[HSE06 hybrid DFT] ZnPtTeO6 (space group P312): theoretical Eg = 3.28 eV